We ran r2SCAN+rVV10 on the reaction Ge2H6(g) → GeH3* + GeH3* (dissociative adsorption) at neighbouring atoms of two dimers in one row (bare Ge and bare Ge) on Si(001)-(2×1) with all other surface sites capped by H (lateral cell area of 2.36 nm²) and found that its Ge-Ge distance at the transition state (a bond that the reaction forms, shorter of two) is 2.79 Å, its Ge-Ge distance at the transition state (a bond that the reaction forms, longer of two) is 2.97 Å, its Ge-Ge distance at the transition state (a bond that the reaction breaks) is 2.58 Å and its lower bound on the transition state's imaginary frequency is 112 cm-1.